Calculated properties

Task: estimate the ωB97M-V/SMD//B3LYP-D4 result for the first transition state in the aqueous cleavage of the Si-Si bond of Si(OH)3-Si(OH)3 (a cluster model of silicon) by F⁻ (3 further explicit waters, etchant at 1 mol/L, associative path; at this point: Si-F forms).
Answer: Wiberg index of the scissile Si–Si bond to the leaving group 0.80, intrinsic atomic orbital partial charge on the central silicon atom 1.43 e, net atomic charge of the leaving Si from IAO population analysis 1.45 e and Wiberg bond index of the forming Si–F bond 0.23

Task: estimate the RPBE result for a single Pt adatom at an A step (with a square microfacet) of Os(0001) (remark: the same calculation in r2SCAN+rVV10 missed its lab check on barriers).
Answer: E_d on the upper terrace (hop mechanism) 0.345 eV, E_d for hopping along the lower side of the step edge 0.865 eV, E_hop for descent over the step (from the upper edge) 0.336 eV and excess energy of the hop-down transition state over the terrace-hop transition state -0.389 eV

Task: estimate the ωB97X-D3(BJ) result for the SiHCl2NH2 + NH3 → SiHCl(NH2)2 + HCl TS (protolysis, gas phase) (singlet PES).
Answer: magnitude of the imaginary vibrational frequency 180 cm-1 and sum of Hirshfeld charges on the atoms of the first reactant -0.26 e

Q: What does DD-RSH-CAM give for the Nb(Al) defect in ScAl7N8 [Cm, No. 8] (atomically ordered alloy, substitution at the 2a Wyckoff site, 4 neighbouring N atoms, average site–N distance 1.91 Å)?
A: The r_min(Nb–N), charge state q = +2 is 1.92 Å, the Nb off-site displacement, q = +2 is 0.04 Å, the r_min(Nb–N), charge state q = +1 is 1.96 Å, the Nb off-site displacement, q = +1 is 0.08 Å, the r_min(Nb–N), charge state q = 0 is 2.07 Å and the Nb off-site displacement, q = 0 is 0.24 Å.

Q: What does rev-vdW-DF2 give for the step Al(CH3)3Cl* → Al(CH3)2Cl* + CH3* on the (001) surface of η2-CuAl (b < c < a) with Al/Cu termination (remark: further bonds break past the saddle)?
A: The d(Al–C) at the transition state for the bond being cleaved is 2.83 Å, the magnitude of the imaginary vibrational wavenumber at the saddle point, slab kept rigid is 113 cm-1, the q_ads(TS), net Bader charge is -1.24 e and the ΔE_ZPE‡ for the forward reaction is -0.01 eV.

Task: estimate the PBEsol result for the band of the Si-O stretch of OH bonded to Hf and Si (one mode per cell) at the reacting site after the step O-Hf(NEtMe)(OH)2* + H2O → O-Hf(OH)3* + HNEtMe (earlier: Hf(NEtMe)4 binds at O-H and loses NEtMe as HNEtMe, then H2O replaces the grafted group's NEtMe with OH, releasing HNEtMe (twice)) on (101) surface of α-cristobalite SiO2 with 4.9 Q³ silanols/nm² (1.6 nm² supercell) (remark: the product may have lower forms).
Answer: d_avg of the bonds involved in the stretching mode 1.679 Å

Q: What does HSE06 on r2SCAN geometries give for an In atom (bonded to 6 O; 3.37 Å from the defect) at an O vacancy (charge +2; the missing O was bonded to 1 In, 1 Ga and 2 Zn; nearest metals Ga at 2.3 Å, Zn at 2.3 Å, Zn at 2.5 Å, In at 2.6 Å and Zn at 3.1 Å) in amorphous In-Ga-Zn oxide (In:Ga:Zn = 3:2:1) (remark: such values missed their lab check, which had only other elements; a learned potential made the glass)?
A: The ¹¹⁵In nuclear quadrupole coupling constant (C_Q) is 279 MHz.

Task: estimate the r2SCAN on HSE06 geometries result for the Ge(Si)–Se(Si) center in diamond cubic Si (charge +1, spin 1/2, about C3v symmetry, nucleus: Si with 4 Si at 2.35 to 2.36 Å, 7.93 Å from the atom with the most spin, mean of 3 alike) (remark: probably depends on the cell's size).
Answer: Voronoi spin population of the atom 0.009 electrons

Task: estimate the HSE06 result for the Fe(Ga)–Li(Ga) center in monoclinic Ga2O3 (most stable configuration of each charge state) (remark: the supercell may bias an open shell's anisotropy; not checked against measurements).
Answer: dΔE_f/dε for (001) in-plane biaxial strain (positive in tension), q = -2, ε_F = 0 at the VBM -78 meV/% and dE_f/dε (uniaxial stress ∥ [100], tensile ε > 0, q = -2, E_F = E_VBM) -18 meV/%

Task: estimate the r2SCAN+rVV10//rev-vdW-DF2 result for the reaction SiCl2F* → SiClF* + Cl* on Co/Si-terminated CoSi2(110) (remark: not checked against measurements).
Answer: ΔE_r (each adsorbed species calculated separately) -0.04 eV

Task: estimate the RPBE//rev-vdW-DF2 result for the loss of one H atom from adsorbed CH2CH2CO to the Ir(100) surface, leaving CHCH2CO* and H*.
Answer: activation energy from the adsorbed reactant 0.34 eV

Task: estimate the ωB97M-V/SMD//B3LYP-D4 result for the second intermediate in the aqueous cleavage of the Si-O bond of Si(OH)3-OPO(OH)2 (a cluster model of phosphosilicate glass) by H2F3⁻ (3 further explicit waters, etchant at 1 mol/L, associative path; at this point: adduct).
Answer: Wiberg bond index of the Si–O bond to the leaving group 0.47, intrinsic atomic orbital partial charge on the central silicon atom 1.92 e, net atomic charge of the leaving O from IAO population analysis -0.99 e and WBI(Si–F, new bond) 0.50

Q: What does r2SCAN give for the Ga(i) defect in TiAlN2 [I41/amd, No. 141] (alloy with an ordered atomic arrangement) (remark: not checked against measurements; a lower, disordered structure isn't counted)?
A: The dissolution energy of Ga, referenced to bulk Ga is 11.20 eV.

Q: What does rev-vdW-DF2 give for an ordered monolayer of the carboxylic acid C3H6O2 (R-COOH → RCOO* + ½ H2, R = ethyl) on bare (110) surface of NiAl (2-molecule cell, 3.46 molecules/nm²) (remark: this kind of calculation missed its lab check; such changes were mostly too negative)?
A: The work-function modification Δϕ due to the coating is -1.71 eV.

Q: What does HSE06 ΔSCF on r2SCAN geometries give for a Ga atom (neighbours O at 1.82, 1.84, 1.85 and 1.87 Å; nearest metal In at 3.11 Å; 2.11 Å from the defect) at an O vacancy (charge +2; the missing O was bonded to 4 Ga; nearest metals Ga at 2.1 Å, Ga at 2.3 Å, Ga at 2.4 Å, Ga at 2.7 Å and Ga at 3.1 Å) in a-InGaO (In:Ga = 1:5) (remark: not checked against measurements; a learned potential made the glass; includes a lasting rearrangement of the glass; without the cell's charged background, about 0.2 eV higher per unit of positive charge)?
A: The Ga 2p binding energy relative to the average for gallium in the defect-free film is 0.61 eV.

Task: estimate the r2SCAN result for phosphorus trapped by the silicon vacancy in ZrSi2 [Cmcm, No. 63] (energetically preferred Si site, 2 Si and 6 Zr in the coordination shell of P) (remark: not checked against measurements).
Answer: binding energy of interstitial phosphorus to the vacancy excluding ZPE (positive for attraction) 3.91 eV and E_b of interstitial P to the vacancy (with ZPE, E_b > 0 for attraction) 3.90 eV

Q: What does PBEsol give for the band of the twist of SiH2 bonded to two O (one mode per cell) at the reacting site after the step O-SiH2(NHtBu)* + H2O → O-SiH2(OH)* + tBuNH2 (earlier: SiH2(NHtBu)2 binds at O-H and loses NHtBu as tBuNH2) on a-InGaZnO4 (6.9 OH/nm²) (1.2 nm² supercell) (remark: not checked against measurements; one small patch, and a learned potential made the glass; the product may have lower forms)?
A: The infrared intensity per cell for polarization perpendicular to the surface is 0.2 km/mol.

Q: What does DD-PBE0 on HSE06 geometries give for the Ca(Al)–Zr(Al) center in 2H-AlN (charge +1, spin 1/2, about C1 symmetry, nucleus: Al with 4 N at 1.86 to 1.94 Å, 1.94 Å from the atom with the most spin) (remark: the isotropic part lacks core polarization)?
A: The isotropic component of the aluminum-27 hyperfine interaction is -20.4 MHz and the ²⁷Al anisotropic hyperfine constant b (A∥ = a + 2b) is 0.89 MHz.

Task: estimate the r2SCAN result for the Zn(i) defect in wurtzite GaN [P63mc, No. 186] (neutral charge state).
Answer: d_NN(Zn–N) 1.98 Å, bond-stretching force constant k between Zn and its nearest N neighbor 8.0 eV/Å², zinc–nitrogen separation for the 2nd to 3rd closest neighbouring nitrogen atoms 2.15 Å, Zn–N stretching force constant for the 2nd to 3rd nearest N atoms 2.9 eV/Å², d_NN(Zn–Ga) 2.20 Å and bond-stretching force constant k between Zn and its nearest Ga neighbor 13.0 eV/Å²

Task: estimate the binary-encounter-Bethe (BEB) theory on G0W0 levels//ωB97X-D3(BJ) result for gaseous SiF2(OSiMe3) (name: difluoro(trimethylsiloxo)silicon) (remark: not checked against measurements).
Answer: total ionization cross section at an incident electron energy of 10 eV 0.0301 Å², total ionization cross section at an incident electron energy of 12 eV 0.331 Å², total ionization cross section at an incident electron energy of 15 eV 1.49 Å², total ionization cross section at an incident electron energy of 20 eV 5.35 Å², total ionization cross section at an incident electron energy of 30 eV 11.5 Å² and total ionization cross section at an incident electron energy of 50 eV 16.8 Å²

Task: estimate the r2SCAN+rVV10 result for a C atom (bonded to 3 H and C; one of 4 alike) of intact adsorbed Hf(NEtMe)4 on clean Cu(111) (areal coverage of 0.67 per square nanometer).
Answer: r(C-H) 1.09 Å, r(C-C) 1.53 Å and height along the surface normal, measured from the adsorbate-free slab's topmost heavy atom 6.8 Å

Task: estimate the PBEsol on HSE06 geometries result for Al on Ge's site next to N on O's site in α-quartz GeO2 [P3121] (charge +1, spin 1/2, about C1 symmetry, nucleus: O with 2 Ge at 1.72 to 1.75 Å, 3.0 Å from the atom with the most spin).
Answer: isotropic hyperfine interaction with the oxygen-17 nucleus -3.92 MHz, electron–nuclear dipolar coupling constant T for ¹⁷O (A∥ = A_iso + 2T) -3.12 MHz, ¹⁷O nuclear quadrupole coupling e²Qq/h -7.87 MHz and Voronoi spin population of the atom 0.018 electrons

Task: estimate the r2SCAN+rVV10 with HSE06 band edges result for the Cu(Ge) defect in Ge4SeS3 [P-1, No. 2] (at the 2i position of the ordered alloy, a site surrounded by 2 S and 1 Se atoms at 2.48 Å on average) (remark: less sure for a partly filled d or f shell; a charge may not be stable; this method missed its lab check).
Answer: (-1/-3) level relative to the valence band maximum 1.49 eV and (-1/-3) level's depth below the conduction band minimum 0.13 eV

Task: estimate the HSE06 ΔSCF on r2SCAN+rVV10 geometries result for a surface O atom (bonded to H and 2 La; accepting an H bond from O; 0.2 Å above the adsorbate-free surface's top heavy atom) beside intact adsorbed HCOOH on hydroxylated hexagonal La2O3(0001), with 10.0 OH per nm² (coverage 0.83 per nm²) (remark: its lab check passed, but had no case like this; one of several forms of this termination; the surface is metastable, as it has a lower form; the substrate's O line converged slowly; at best metastable, as a reacted form is lower; a bond of the surface opens; a little less sure, as it converged slowly).
Answer: O 1s core-level shift with respect to the substrate line 2.52 eV

Task: estimate the RPBE//rev-vdW-DF2 result for CH3CH2I/Ru(0001) with 2.5 acac nm⁻² preadsorbed (1.59 nm² cell, acac: acetylacetonate) (remark: the same calculation in rev-vdW-DF2 missed its lab check on clean surfaces; the clean surface's cell may differ in width).
Answer: shift in adsorption energy vs. the clean surface (positive if weaker) 1.18 eV

Task: estimate the HSE06 result for Sr on Zr's site next to Ta on Zr's site in monoclinic ZrO2 [P21/c] (charge -2, spin 1/2, about C1 symmetry, nucleus: O with 3 Zr at 2.07 to 2.36 Å and 1 Ta at 2.27 Å, 2.27 Å from the atom with the most spin) (remark: the sign means little, as η is near 1).
Answer: ¹⁷O nuclear quadrupole coupling e²Qq/h -1.22 MHz and quadrupole asymmetry parameter 0.93

Q: What does r2SCAN on HSE06 geometries give for the La(Hf)–W(Hf) center in monoclinic HfO2 (charge 0, spin 1/2, about C1 symmetry, nucleus: W with 7 O at 1.92 to 2.23 Å, part of the defect and with the most spin) (remark: transition-metal guests' couplings missed their lab check; the orbital term is left out, and may be large; the isotropic part lacks core polarization; in a test radical the isotropic part was over 25% off the all-electron value)?
A: The b(¹⁸³W) (hyperfine tensor with A∥ = a + 2b) is 29.7 MHz.

Q: What does HSE06 on r2SCAN+rVV10 geometries give for antipolar orthorhombic (Pbca) ZrO2 doped with 3.12 cat.% Be, charge-compensated by oxygen vacancies on 1.56% of the O sites (lattice-matched to the polar phase's (111) plane under 0% biaxial strain, own minimum-energy orientation, cation disorder from a single Zr31BeO63 SQS) (remark: not checked against measurements)?
A: The calculated electronic band gap (counting any defect levels) is 5.3 eV.

Q: What does r2SCAN ΔSCF give for the N(B) defect in h-BN [P63/mmc, No. 194] (at the measured lattice, charge +2, atom: B with 3 N at 1.41 to 1.52 Å, 2.5 Å from the defect) (remark: such values missed their lab check, which had only other elements; less sure, as charge may have moved towards the hole)?
A: The ΔBE(B 1s) vs. defect-free bulk is 2.65 eV and the final-state contribution to the B 1s core-level shift relative to the perfect crystal is -0.12 eV.

Q: What does HISS give for Ni on Sn's site in rutile SnO2 [P42/mnm] (net spin 1 μB at charge +1 and 0 μB at charge 0) (remark: such values missed their lab check)?
A: The reorganization energy in charge state +1, from the optimized geometry of charge state 0 is 1.16 eV, the Huang–Rhys factor in charge state +1, starting from the geometry of charge state 0 is 35, the energy of the effective phonon mode at charge +1, 1D configuration coordinate for the +1/0 transition is 28 meV, the reorganization energy in charge state 0, from the optimized geometry of charge state +1 is 1.20 eV, the Huang–Rhys factor in charge state 0, starting from the geometry of charge state +1 is 33 and the energy of the effective phonon mode at charge 0, 1D configuration coordinate for the +1/0 transition is 32 meV.

Task: estimate the ωB97M-V/SMD//B3LYP-D4 with no outer waters result for [TiCl(OH)4]2- (solvent: water) (trigonal-bipyramidal geometry, spin doublet).
Answer: Wiberg bond index (WBI) between Ti and Cl 0.34, lowest Wiberg index between titanium and a hydroxo ligand 0.61 and largest Ti–O(hydroxo) Wiberg bond index 0.66

Task: estimate the detailed balance with unit sticking on rev-vdW-DF2 result for the SiCl2I2 adsorbate on the Si termination of HfSi(210) (axis convention b < c < a) (remark: this method missed its lab check on binding energies; a pose with a barely broken bond is lower; some starts fell apart, so it may be short-lived).
Answer: log₁₀ of the desorption rate coefficient in s⁻¹ at 200 °C -6.9, log₁₀ of the desorption rate coefficient in s⁻¹ at 300 °C -2.8 and log₁₀ of the desorption rate coefficient in s⁻¹ at 400 °C 0.1